Crystal; Space group; Method; Result
tungsten monophosphide (WP); P-6m2; DFT-PBEsol; bulk modulus 259 GPa
Ba6Ni2S7O; C2; PBEsol+U; total magnetic moment per atom 0.2 Bohr magnetons per atom